First-principles data

crystal & space group & system & method & result \\
\hline
Cs$_2$AuBi & No. 63 & - & DFT (PBEsol) & ΔE$_f$ -0.42 eV atom⁻¹ \\
zinc blende magnesium telluride & - & +2% uniaxial strain along [001] & PBEsol+D3(BJ)-ATM & energy relative to the unstrained structure 0.761 meV/atom; uniaxial tensile stress (negative in compression) 0.394 GPa \\